First-principles data

monoclinic Ba3Si4P6 (P2_1/m)
functional: diffusion Monte Carlo on cohesion (with LDA's fixed nodes)
cohesive energy by diffusion Monte Carlo: 4.19 eV per atom